CuNCO (space group Cm) (+1.2% uniaxial strain along [010]) was studied in DFT (PBEsol) (remark: doubtful), where its hole conductivity effective mass (directional harmonic mean) equals 2.715 m_e.

Within HSE06 hybrid DFT, RbLaO2 (space group R-3m) (remark: doubtful) is found to have a hole conductivity effective mass (directional harmonic mean) of 1.185 m_e.

Within SOGGA, Cs2Hg2Br2I3Cl (space group Pm) (-1.6% uniaxial strain along [001]) (remark: doubtful) is found to have a hole conductivity effective mass (directional harmonic mean) of 2.118 m_e.

Within DFT (PBEsol), GaAlO3 (space group P2/m) (remark: doubtful) is found to have a hole conductivity effective mass (directional harmonic mean) of 2.255 m_e.

In2Al2PSb3 (space group P-4m2) was studied in N12, where its hole conductivity effective mass (directional harmonic mean) equals 0.118 m_e, its shear modulus (VRH average) equals 29.38 GPa, its Young's modulus (Voigt–Reuss–Hill average) equals 74.59 GPa, its stiffness matrix element C11 equals 98.87 GPa and its stiffness matrix element C12 equals 22.36 GPa.

sodium chloride (+2.25% biaxial strain in the (110) plane) was studied in DFT-LDA, where its hole conductivity effective mass (directional harmonic mean) equals 1.165 m_e, its energy relative to the unstrained structure equals 3.133 meV atom⁻¹ and its ⟨σ_∥⟩ (tension positive) equals 1.255 GPa.

C10Br8 (space group P21/c) was studied in rVV10, where its hole conductivity effective mass (directional harmonic mean) equals 1.541 m_e, its shear modulus (VRH average) equals 4.62 GPa, its Young's modulus (Voigt–Reuss–Hill average) equals 12.51 GPa and its Poisson's ratio (Voigt–Reuss–Hill average) equals 0.353.

C14H12O8S4 (space group P-1) (+1.2% uniaxial strain along [100]) was studied in r2SCAN meta-GGA, where its hole conductivity effective mass (directional harmonic mean) equals 2.201 m_e.